First-principles data

hexagonal AsKMg in P6$_3$mc
functional: PET-OMat-S (machine-learned potential)
B$_0$: 24 GPa

Al in Fm-3m
functional: PET-MAD-S 1.6 (machine-learned potential)
B$_0$: 83 GPa
lab value: bulk modulus 70 GPa (typical value)